First-principles data

According to CCSD(T) with measured sublimation enthalpies, the reaction Pt(acac)2(g) + 6 HCOOH(g) → Pt(s) + 16 CO(g) + 13 H2(g) (acac: acetylacetonate) has a reaction enthalpy at 298 K of 11.02 eV.
According to ωB97M(2) with measured sublimation enthalpies, the reaction Ni(CH2CHCH2)2(g) + 17/2 O2(g) → Ni(s) + 6 CO2(g) + 5 H2O(g) (remark: the same calculation in ωB97M-V missed its lab check) has a reaction enthalpy at 298 K of -37.20 eV.
According to ωB97M-V with measured sublimation enthalpies and rev-vdW-DF2's formation energy of the solid, the reaction Ni(iPr-amd)2(g) + 5/2 [AlH(CH3)2]2(g) → NiAl3(s) + 2 Al(iPr-amd)(CH3)2(g) + CH3(g) + 5 CH4(g) (iPr-amd: N,N'-diisopropylacetamidinate) (remark: this method missed its lab check) has a reaction enthalpy at 298 K of -5.64 eV.
At the ωB97M(2) with measured sublimation enthalpies level, solid tungsten formation via WCl<sub>5</sub>(g) + 5/2 HCHO(g) → W(s) + 5/2 CO(g) + 5 HCl(g) (remark: the same calculation in ωB97M-V missed its lab check) shows a reaction enthalpy at 298 K of 0.24 eV.
According to ωB97M-V with measured sublimation enthalpies, conversion of one Mo(CH<sub>2</sub>CHCHCH<sub>2</sub>)<sub>3</sub>(g) with 5 NH<sub>3</sub>(g) to Mo(s), releasing 5 HCN(g) and 7 CH<sub>4</sub>(g) (remark: this method missed its lab check) has a reaction enthalpy at 298 K of -0.10 eV.
At the CCSD(T) with measured sublimation enthalpies and rev-vdW-DF2's formation energy of the solid level, the reaction MoOCl4(g) + Si2Cl6(g) + 6 H2(g) → MoSi2(s) + 10 HCl(g) + H2O(g) shows a reaction enthalpy at 298 K of 1.72 eV.
According to ωB97M(2) with measured sublimation enthalpies and rev-vdW-DF2's formation energy of the solid, the reaction ScCp3(g) + SiH3N(CH3)2(g) → ScSi(s) + 3 CpH(g) + CH3NCH2(g) + 1/2 H2(g) (remark: the same calculation in ωB97M-V missed its lab check) has a reaction enthalpy at 298 K of 3.02 eV.
At the ωB97M-V with measured sublimation enthalpies level, the reaction Ir(C2H4)2(acac)(g) + N2H4(g) → Ir(s) + 5/2 C2H4(g) + 2 HCN(g) + 2 CO(g) + 7/2 H2(g) (acac: acetylacetonate) (remark: this method missed its lab check) shows a reaction enthalpy at 298 K of 3.64 eV.
According to ωB97M(2) with measured sublimation enthalpies and rev-vdW-DF2's formation energy of the solid, the reaction Co(acac)2(g) + Si2H6(g) → CoSi2(s) + 6/5 CH2CCCCH2(g) + 4 CO(g) + 38/5 H2(g) (acac: acetylacetonate) (remark: the same calculation in ωB97M-V missed its lab check) has a reaction enthalpy at 298 K of 7.27 eV.
According to ωB97M(2) with measured sublimation enthalpies, the reaction Co(Me-amd)2(g) + 5/4 SiH4(g) → Co(s) + 5/4 [CH3][N]1[SiH]2[N]([CH3])[C]12[CH3](g) + 3/2 CH2NH(g) + 3/2 CH4(g) (Me-amd: N,N'-dimethylacetamidinate) (remark: the same calculation in ωB97M-V missed its lab check) has a reaction enthalpy at 298 K of 0.04 eV.
At the ωB97M(2) with measured sublimation enthalpies and rev-vdW-DF2's formation energy of the solid level, the reaction 2 Ni(iPr-dad)2(g) + 3 Al(CH3)3(g) → Ni2Al3(s) + 11 CH3CCH(g) + 8 HCN(g) + 39/2 H2(g) (iPr-dad: 1,4-diisopropyl-1,4-diazabutadiene) (remark: the same calculation in ωB97M-V missed its lab check) shows a reaction enthalpy at 298 K of 32.07 eV.
At the CCSD(T) with measured sublimation enthalpies level, the reaction Al(CH3)3(g) + 1/4 [CuCl]4(g) → Cu(s) + Al(CH3)2Cl(g) + CH3(g) shows a reaction enthalpy at 298 K of 0.69 eV.
At the ωB97M(2) with measured sublimation enthalpies level, the reaction Rh(MeCp)(chd)(g) + 12 O2(g) → Rh(s) + 12 CO2(g) + 15/2 H2(g) (chd: 1,3-cyclohexadiene) (remark: the same calculation in ωB97M-V missed its lab check) shows a reaction enthalpy at 298 K of -49.87 eV.
According to ωB97M-V with measured sublimation enthalpies and rev-vdW-DF2's formation energy of the solid, the reaction 3 Al(C2H5)3(g) + 1/2 [NiCl2]2(g) → NiAl(s) + 2 Al(C2H5)2Cl(g) + 5/2 C2H4(g) + 5/2 C2H6(g) (remark: this method missed its lab check) has a reaction enthalpy at 298 K of -3.87 eV.
According to ωB97M(2) with measured sublimation enthalpies and rev-vdW-DF2's formation energy of the solid, the reaction 5 Mo(C6H6)2(g) + 6 SiH3Cl(g) → Mo5Si3(s) + 10 C6H6(g) + 3 SiCl2(g) + 9 H2(g) (remark: the same calculation in ωB97M-V missed its lab check) has a reaction enthalpy at 298 K of -5.65 eV.
According to CCSD(T) with measured sublimation enthalpies and rev-vdW-DF2's formation energy of the solid, the gas-to-solid reaction forming one WSi2(s) from WBr5(g) and 9/2 SiH3CH3(g), with 5/2 SiBr2(g), 27/4 H2(g) and 9/2 CH3(g) as by-products has a reaction enthalpy at 298 K of 8.02 eV.